We ran r²SCAN+D4 on a nanosheet of AlCl3 [C2/m] (2-layer slab) and found that its valence band maximum below the vacuum level is 8.21 eV.
We ran r²SCAN on the (010) surface of Hg3O2Cl2 [P21/c] (10.6 Å film) (remark: doubtful: the cells may differ in a second way, such as a distortion that only some of them made, so their differences needn't come from the stated change) and found that its valence band maximum below the vacuum level is 7.22 eV.